Simulation summary

dielectric-dependent r²SCAN hybrid on r²SCAN geometries gives Au_Si at a 60-degree perfect dislocation in Si (Fd-3m, #227) (Burgers vector 1/2⟨110⟩, line along ⟨110⟩, glide plane (111), core structure: glide set, with a 5/7 ring and its core atoms paired along the line, one defect per 15.4 Å of line) (remark: the same calculation in r2SCAN missed its lab check) a segregation energy to the dislocation for charge state 0, sign chosen so that positive means attraction of 1.65 eV.

HSE06 on r²SCAN geometries gives Cu on Si's site at the threading edge (a-type) dislocation in SiC (P63mc) (4H polytype, Burgers vector 1/3⟨11-20⟩, line along [0001], glide plane (1-100), lowest core structure found, one defect per 10.1 Å of line) (remark: the same calculation in r2SCAN missed its lab check in Si; may not be converged with the cell's size; a better reconstructed core would probably bind less) a segregation energy to the dislocation for charge state -1, sign chosen so that positive means attraction of 3.05 eV and a segregation energy to the dislocation for charge state 0, sign chosen so that positive means attraction of 2.97 eV.